According to LDA, Sc6In2CN (Fm-3m) (remark: doubtful: it includes the strain energy of another functional's geometry) has a heat of formation of -1.05 eV per atom.

According to PBEsol, the (0001) surface of beta-Si3N4 (P63/m) (5.9 Å film) has an EA of 3.90 eV. When Si3N4 (amorphous) is measured, the electron affinity is 2.1 eV.

At the HSEsol level, a sheet of AgCuI2 (P21/m) (1 layer) shows a computed electronic band gap of 2.97 eV.

According to PBEsol, Sr2TiSnO6 (strontium titanium tin oxide) (I4/m) has a one-third of the trace of the high-frequency dielectric tensor of 4.984, a long-wavelength index of refraction (isotropic average) of 2.232 and an optical birefringence (extraordinary minus ordinary) of 0.018.

According to vdW-DF-cx, W3MoSi8 (tungsten molybdenum silicide) (Cmmm) (remark: doubtful: it includes the strain energy of another functional's geometry) has a heat of formation of -0.41 eV per atom.

According to PET-MAD-S 1.6+D3(BJ) (machine-learned potential), Ga2TeSe (P3m1) has a volume of 27.2 A^3/atom.

At the r2SCAN level, a sheet of WMoS3Se (Cm) (2 layers) (remark: doubtful) shows an average electron effective mass of 0.80 m0.

According to WC, a neutral Ga vacancy in Cu2GaAlO4 (copper gallium aluminum oxide) (P-3m1) (32-atom cell, from the pure elements) (remark: doubtful: it includes the strain energy of another functional's geometry) has an energy of formation of 6.89 eV.